First-principles data

r2SCAN meta-GGA predicts that an O vacancy holding one H in amorphous InGaZnO4 of low density (5.24 g/cm³) (charge 0, with H bonded to Zn at 1.64 Å, Zn at 1.71 Å, and 2.79 Å from the nearest O) (remark: a learned potential made the glass) has a Bader charge of H of -0.40 e.